DFT results

crystal, space group, case, functional, result
Ca2Ir3PdSn4, P-4m2, -, r2SCAN meta-GGA, density of states at the Fermi energy 0.65 per eV per atom
K2PrS4Sm, "P2/m, #10", -, r2SCAN+rVV10, b-axis hole effective mass 0.68 m_0; hole effective mass along a 0.68 m_0; out-of-plane hole effective mass (⊥ ab) 3.2 m_0
AgCl6OsRb, "P1, #1", -, r2SCAN+rVV10, NN Os–Cl separation 2.28 Å; NN Ag–Cl separation 2.55 Å; NN Rb–Cl separation 3.16 Å
Sc4TaRu5, P4/mmm, -, r2SCAN meta-GGA, formation energy from the elements -0.62 eV atom⁻¹
Na2Sn(OH)6, R-3, 119Sn Mössbauer spectrum, r2SCAN+rVV10, Sn isomer shift δ (vs. CaSnO3 or SnO2) 0.09 mm/s; ΔEQ(Sn) 0.06 mm/s; Sn-site Vzz -0.75 ×10²¹ V/m²; ηQ(Sn) 0.00
HfSiTi, "P-62m, #189", -, r2SCAN meta-GGA, mean Bader effective charge QB of Hf 1.17 e; mean Bader effective charge QB of Ti 1.02 e; mean Bader effective charge QB of Si -2.19 e
CLa2O5, "Cmcm, #63", -, r2SCAN meta-GGA, energy above the ground-state hull 22 meV per atom; E_coh 6.74 eV atom⁻¹; ρ_calc 5.33 g/cm^3
CaF12Rb2Zn3, "R-3m, #166", -, r2SCAN meta-GGA, net magnetization 0.084 T; spin polarization ratio at the Fermi level -100 %
AsCu5Sn, "P4/mmm, #123", -, r2SCAN meta-GGA, volume-normalized absorption cross section of a small nanosphere in water (400–700 nm) 17 μm²/μm³; volume-normalized absorption cross section of a small nanosphere in water (700–1350 nm) 7.7 μm²/μm³
HfNi7P2, I4/mmm, -, r2SCAN meta-GGA, Hf 5d orbital occupancy per atom 3.2; barycentre of the filled part of the Hf 5d band referenced to the Fermi energy -3.41 eV; Ni 3d orbital occupancy per atom 8.8; barycentre of the filled part of the Ni 3d band referenced to the Fermi energy -2.50 eV; P 3p orbital occupancy per atom 3.9; barycentre of the filled part of the P 3p band referenced to the Fermi energy -5.83 eV
Nb2SiTe4, "P-1, #2", -, r2SCAN+rVV10, mean Bader atomic volume of niobium 14.8 Å3; mean Bader atomic volume of silicon 16.1 Å3; mean Bader atomic volume of tellurium 33.8 Å3
CaCuTe3Y, "P2_1/m, #11", -, r2SCAN+rVV10, stiffness matrix element C44 20.4 GPa; stiffness matrix element C55 19.6 GPa; stiffness matrix element C66 31.6 GPa; stiffness matrix element C15 -2.8 GPa; stiffness matrix element C25 -2.3 GPa; stiffness matrix element C35 2.8 GPa
Cs2MnAuBr6, I4/mmm, -, r2SCAN+U+rVV10, net magnetic moment μ 0.40 Bohr magnetons per atom
Ge4InNi2Sc4, "C2/m, #12", -, r2SCAN meta-GGA, formation energy from the elements -0.80 eV atom⁻¹
AsRu5Ta2, "Pbam, #55", -, r2SCAN meta-GGA, interband contribution to ε2 at 0.5 eV 36; interband contribution to ε2 at 0.75 eV 54; interband contribution to ε2 at 1 eV 30; interband contribution to ε2 at 1.25 eV 24; interband contribution to ε2 at 1.5 eV 32; interband contribution to ε2 at 2 eV 27
Cl6CuNaTl, "C2, #5", -, r2SCAN+rVV10, electron band mass 17.00 m_0